With SCAN+rVV10, we obtain for Mg₂Hg₂S₃Se in No. 160 an electron effective mass of 0.10 electron masses.
Calculations on Cs₂AgRhF₆ in No. 225 with PBEsol yield an electron effective mass of 0.93 electron masses.
With rSCAN, we obtain for AgBi₂S₃Cl in No. 11 ((001) in-plane biaxial strain of -1%) an electron effective mass of 0.33 electron masses.
Calculations on C₁₀H₆B₂F₄N₄ in No. 12 (external pressure of 4 GPa) with rMS-RPBEl yield an electron effective mass of 3.41 electron masses.
Calculations on TlC₄O₂F₂ in No. 2 with PBEsol yield an electron effective mass of 1.40 electron masses.
Calculations on Pb₅HgS₆ in No. 12 with HSE06 yield an electron effective mass of 0.22 electron masses.
With PBEsol, we obtain for Rb₂CaSe₂O₈ in No. 166 ((0001) in-plane biaxial strain of -1.5%) an electron effective mass of 0.50 electron masses.
Calculations on Mg₃Be₄S₃Te₄ in No. 160 with PBEsol (remark: doubtful) yield an electron effective mass of 0.40 electron masses.
Calculations on Zr₂SiGeO₈ in No. 119 with HSE06 (remark: doubtful: two programs disagree under PBEsol) yield an electron effective mass of 1.67 electron masses.
With r²SCAN+D3(BJ)-ATM, we obtain for C₆H₄Br₂O₂Se in No. 7 (external pressure of 0.5 GPa) (remark: doubtful) an electron effective mass of 1.06 electron masses.
With HSE06, we obtain for Cu3AgAl4O8 in R-3m an electron effective mass of 0.64 electron masses.
Calculations on Cs₄RbCuSb₂ in No. 166 (ε_[11̄00] = -1%, uniaxial) with LDA yield an electron effective mass of 0.16 electron masses.
With rVV10, we obtain for ScOBr in No. 12 (using the ScOI cell parameters) (remark: doubtful) an electron effective mass of 1.86 electron masses.
With optB86b-vdW, we obtain for CO₂ in No. 64 an electron effective mass of 0.74 electron masses.
Calculations on LiLuS2 in R-3m with SCAN yield an electron effective mass of 0.44 electron masses.
With rVV10, we obtain for C₂H₉N₄O₄P in No. 9 (external pressure of 1 GPa) an electron effective mass of 2.94 electron masses.
Calculations on MgGeAs₂ in No. 122 with HSE06 yield an electron effective mass of 0.10 electron masses.
Calculations on AgTlBr2Cl2 in Cm with r2SCAN yield an electron effective mass of 0.50 electron masses.
Calculations on BaCaZr₂O₆ in No. 38 (using the BaCaTi₂O₆ cell parameters) with PBEsol yield an electron effective mass of 0.50 electron masses.
With r2SCAN, we obtain for CaMgAg4Si2S8 in Amm2 an electron effective mass of 0.28 electron masses.
Calculations on CuMnO₂ in No. 2 with r2SCAN yield an electron effective mass of 1.01 electron masses.
Calculations on HfS2 in Pca21 with TASK yield an electron effective mass of 0.79 electron masses.
With PBEsol+D3(BJ), we obtain for Ba₂Si₃O₈ in No. 4 ((001) in-plane biaxial strain of +0.75%) an electron effective mass of 0.44 electron masses.
Calculations on rock-salt NaF in No. 225 ((001) in-plane biaxial strain of +1.6%) with TASK yield an electron effective mass of 0.62 electron masses.